Computed values

Task: estimate the r2SCAN + SOC result for holes in the valence band of hexagonal BiInO₂ (P6₃/mmc) (remark: The undoped crystal's own electrons and holes change the coefficient by 10 μV/K or more up to 10²¹ per cm³ at 300 K, up to 10²¹ at 600 K and up to 10²¹ at 900 K, and the second set's often at heavier doping and lower temperature too. Those values, of which some even have their sign reversed, hang on the overlap, and on giving electrons and holes the same relaxation time. r2SCAN can close a real gap).
Answer: S at carrier concentration 1e+18 cm⁻³ and T = 600 K 1 μV/K, S at carrier concentration 1e+19 cm⁻³ and T = 600 K 1 μV/K, S at carrier concentration 1e+20 cm⁻³ and T = 600 K 1 μV/K and S at carrier concentration 1e+21 cm⁻³ and T = 600 K -1 μV/K

Task: estimate the r2SCAN + SOC result for holes in Sr(ClO4)2·4H2O (P-1) (remark: The holes are so heavy that they may hop rather than move in bands, which the calculation assumes).
Answer: S at carrier concentration 1e+18 cm⁻³ and T = 600 K 835 μV/K, S at carrier concentration 1e+19 cm⁻³ and T = 600 K 637 μV/K, S at carrier concentration 1e+20 cm⁻³ and T = 600 K 439 μV/K and S at carrier concentration 1e+21 cm⁻³ and T = 600 K 242 μV/K

Task: estimate the r2SCAN + SOC result for negative charge carriers (e⁻) in rhombohedral InAlSb₂ (R3m) (remark: The undoped crystal's own electrons and holes change the coefficient by 10 μV/K or more up to 10¹⁸ per cm³ at 900 K, and the second set's often at heavier doping and lower temperature too. Those values hang on the gap, and on giving electrons and holes the same relaxation time. r2SCAN usually makes a gap too narrow. HSE06 gives these bands a gap of 0.91 eV).
Answer: S at carrier concentration 1e+18 cm⁻³ and T = 600 K -508 μV/K, S at carrier concentration 1e+19 cm⁻³ and T = 600 K -317 μV/K, S at carrier concentration 1e+20 cm⁻³ and T = 600 K -156 μV/K and S at carrier concentration 1e+21 cm⁻³ and T = 600 K -68 μV/K

Task: estimate the r2SCAN + SOC result for negative charge carriers (e⁻) in tetragonal MgHgCd₂Se₄ (I4̄2m).
Answer: S at carrier concentration 1e+18 cm⁻³ and T = 600 K -317 μV/K, S at carrier concentration 1e+19 cm⁻³ and T = 600 K -142 μV/K and S at carrier concentration 1e+20 cm⁻³ and T = 600 K -46 μV/K

Task: estimate the HSE06 result for holes in the valence band of rhombohedral LiHoS₂ (R3̄m).
Answer: S at carrier concentration 1e+18 cm⁻³ and T = 600 K 653 μV/K, S at carrier concentration 1e+19 cm⁻³ and T = 600 K 455 μV/K, S at carrier concentration 1e+20 cm⁻³ and T = 600 K 260 μV/K and S at carrier concentration 1e+21 cm⁻³ and T = 600 K 109 μV/K

Q: What does HSE06 + SOC give for holes in the valence band of orthorhombic BaAg₂SiSe₄ (I222)?
A: The S at carrier concentration 1e+18 cm⁻³ and T = 600 K is 453 μV/K, the S at carrier concentration 1e+19 cm⁻³ and T = 600 K is 259 μV/K and the S at carrier concentration 1e+20 cm⁻³ and T = 600 K is 98 μV/K.

Task: estimate the HSE06 + SOC result for holes in the valence band of orthorhombic Sr₂MgAsP (Cmc2₁).
Answer: S at carrier concentration 1e+18 cm⁻³ and T = 600 K 581 μV/K, S at carrier concentration 1e+19 cm⁻³ and T = 600 K 385 μV/K, S at carrier concentration 1e+20 cm⁻³ and T = 600 K 204 μV/K and S at carrier concentration 1e+21 cm⁻³ and T = 600 K 84 μV/K

Task: estimate the r2SCAN + SOC result for electrons in BaIrIn4 (Pmma) (remark: The undoped crystal's own electrons and holes change the coefficient by 10 μV/K or more up to 10²¹ per cm³ at 300 K, up to 10²¹ at 600 K and up to 10²¹ at 900 K, and the second set's often at heavier doping and lower temperature too. Those values, of which some even have their sign reversed, hang on the overlap, and on giving electrons and holes the same relaxation time. HSE06 gives these bands no gap).
Answer: S at carrier concentration 1e+18 cm⁻³ and T = 600 K 13 μV/K, S at carrier concentration 1e+19 cm⁻³ and T = 600 K 13 μV/K, S at carrier concentration 1e+20 cm⁻³ and T = 600 K 13 μV/K and S at carrier concentration 1e+21 cm⁻³ and T = 600 K 14 μV/K

Q: What does HSE06 + SOC give for negative charge carriers (e⁻) in tetragonal niobium oxytrichloride (NbOCl₃) (P4̄2₁m) (remark: The electrons are so heavy that they may hop rather than move in bands, which the calculation assumes)?
A: The S at carrier concentration 1e+18 cm⁻³ and T = 600 K is -866 μV/K, the S at carrier concentration 1e+19 cm⁻³ and T = 600 K is -668 μV/K, the S at carrier concentration 1e+20 cm⁻³ and T = 600 K is -470 μV/K and the S at carrier concentration 1e+21 cm⁻³ and T = 600 K is -276 μV/K.

Q: What does r2SCAN + SOC give for negative charge carriers (e⁻) in tetragonal TiSnO₄ (I4₁md)?
A: The S at carrier concentration 1e+18 cm⁻³ and T = 600 K is -610 μV/K, the S at carrier concentration 1e+19 cm⁻³ and T = 600 K is -412 μV/K, the S at carrier concentration 1e+20 cm⁻³ and T = 600 K is -222 μV/K and the S at carrier concentration 1e+21 cm⁻³ and T = 600 K is -80 μV/K.

Task: estimate the HSE06 + SOC result for holes in the valence band of monoclinic Ag₂Hf(BO₃)₂ (C2/m).
Answer: S at carrier concentration 1e+18 cm⁻³ and T = 600 K 752 μV/K, S at carrier concentration 1e+19 cm⁻³ and T = 600 K 553 μV/K, S at carrier concentration 1e+20 cm⁻³ and T = 600 K 357 μV/K and S at carrier concentration 1e+21 cm⁻³ and T = 600 K 174 μV/K

Q: What does r2SCAN + SOC give for negative charge carriers (e⁻) in orthorhombic Mg₂InPN₄ (Pmn2₁)?
A: The S at carrier concentration 1e+18 cm⁻³ and T = 600 K is -432 μV/K, the S at carrier concentration 1e+19 cm⁻³ and T = 600 K is -239 μV/K and the S at carrier concentration 1e+20 cm⁻³ and T = 600 K is -86 μV/K.